{"formula": "platinum monosulfide (PtS)", "sg": "P4_2/mmc", "case": "(100) plane strained biaxially by -3%", "xc": "GFN1-xTB (tight binding)", "remark": "without LO-TO splitting", "highest-frequency Γ mode without LO–TO splitting [cm-1]": 397}
{"formula": "AlB2N3", "sg": "Imm2", "case": "-1.5% axial strain along [010] at fixed cross-section", "xc": "HSE06 hybrid DFT", "calculated band-gap energy [eV]": 4.54}
{"formula": "CuPdP", "sg": "P4/nmm", "xc": "MACE-MPA-0 (machine-learned potential)", "remark": "doubtful: the cell is unstable against strain in DFT", "elastic stiffness coefficient c11 [GPa]": 155.6, "elastic stiffness coefficient c12 [GPa]": 111.1, "elastic stiffness coefficient c13 [GPa]": 111.0, "elastic stiffness coefficient c33 [GPa]": 230.1, "elastic stiffness coefficient c44 [GPa]": -8.48}
{"formula": "CdY4Se7", "sg": "Cm", "case": "at the lattice parameters of MgY4Se7", "xc": "mBEEF", "calculated band-gap energy [eV]": 1.29}
{"formula": "Nb7V", "sg": "I4/mmm", "xc": "DFT (PBEsol)", "B_0 [GPa]": 182}
{"formula": "Y3CoAl3Sn2", "sg": "P-62m", "xc": "HSE12s", "frequency of the lowest Γ-point optical mode (negative values denote imaginary frequencies) [cm-1]": 111.3}
{"formula": "LaNi2PN", "sg": "Cmcm", "xc": "DFT-LDA", "mean density of states in a window of roughly ±0.4 eV centred on E_F [states/eV per atom]": 0.660}
{"formula": "ZnCdAl2Cl8", "sg": "P1", "xc": "HSE06+D3(BJ)", "remark": "doubtful", "hole effective mass m_h* harmonically averaged over directions [mₑ]": 2.846}